Calculated properties

[r²SCAN] orthorhombic CrMn5 (Cmmm): net magnetic moment μ = 0.06 Bohr magnetons per atom
[r²SCAN+rVV10] monoclinic C11H16Cl3N3OV (P21): net magnetic moment μ = 0.03 Bohr magnetons per atom